DFT results

ScGaAlN3 (space group P3m1); PBEsol; lowest optical phonon at the zone centre (negative if imaginary) 136.5 cm⁻¹; mean electronic relative permittivity 7.974; long-wavelength refractive index (mean over directions) 2.824
HfSiC<sub>2</sub> (space group Pmn2<sub>1</sub>); r2SCAN; density 8.351 g/cm³; mean distance to the nearest neighbour 1.949 Å; lattice constant a 3.294 Å; lattice constant b 7.960 Å; lattice constant c 3.497 Å; mean distance from the Hf site to its 4 nearest neighbours 2.297 Å
CaPbTe<sub>2</sub> (space group P4/mmm); PET-MAD-S 1.6 (machine-learned potential); bulk modulus 41 GPa
RbSr<sub>2</sub>O<sub>6</sub>At (space group R-3); HISS+SOC; electron effective mass 0.69 m_e